{"formula": "silver cadmium gallium selenide (AgCd2GaSe4)", "sg": "Pm, monoclinic", "case": "holes", "xc": "r2SCAN+SOC", "remark": "The undoped crystal's own electrons and holes change the coefficient by 10 μV/K or more up to 10²⁰ per cm³ at 300 K, up to 10²⁰ at 600 K and up to 10²⁰ at 900 K, and the second set's often at heavier doping and lower temperature too. Those values, of which some even have their sign reversed, hang on the gap, and on giving electrons and holes the same relaxation time. r2SCAN usually makes a gap too narrow. HSE06 gives these bands a gap of 0.02 eV", "highest power factor over relaxation time (with a coefficient of at least 100 microvolt per K, 600 K) [×10¹⁰ W/(m K² s)]": 16}